Within LDA, Pb₂NaRbP₂ (P3m1) is found to have a hole effective mass (harmonic mean over directions) of 0.384 mₑ. Within LDA, Se (R-3) (at 1.5 GPa) (remark: doubtful) is found to have a hole effective mass (harmonic mean over directions) of 1.495 mₑ. As measured, Se (trigonal, P3121) at ambient pressure has a hole mass of 1.4 m_e (density-of-states).